crystal & case & functional & remark & result \\
\hline
hydroxylated monoclinic HfO2(-111), with 2.3 terminal OH and 2.3 bridging OH per nm² & recoil ejection of OH from the surface, 6.542 eV of recoil energy imparted along the outward normal to the entire OH moiety, attached via 1 O–Hf bond with its O lying 0.57 Å beneath the topmost atom, 1.31 nm² simulation cell, 0 K, single run & r2SCAN molecular dynamics & - & normal translational energy of OH at t = 6.45 fs 5.37 eV; normal translational energy of OH at t = 13.8 fs 3.87 eV; normal translational energy of OH at t = 22.34 fs 2.79 eV; normal translational energy of OH at t = 31.34 fs 2.13 eV; normal translational energy of OH at t = 41.84 fs 1.65 eV; normal translational energy of OH at t = 53.84 fs 1.37 eV \\
hydroxylated α-Al2O3(0001), with 15.3 bridging OH per nm² & recoil ejection of OH from the surface, kick along the outward normal to the group OH as a whole, which has 2 O-Al bonds to the surface and whose O lies 0.86 Å below the highest atom, 1.37 nm² cell at 0 K, one trajectory after a recoil of 8.56 eV & r2SCAN molecular dynamics & the fragment may still share charge with the slab where its flight was stopped & normal translational energy of OH at t = 5.57 fs 7.57 eV; normal translational energy of OH at t = 11.6 fs 6.13 eV; normal translational energy of OH at t = 17.11 fs 5.15 eV; normal translational energy of OH at t = 24.38 fs 4.22 eV; normal translational energy of OH at t = 32.21 fs 3.53 eV; normal translational energy of OH at t = 39.7 fs 3.06 eV \\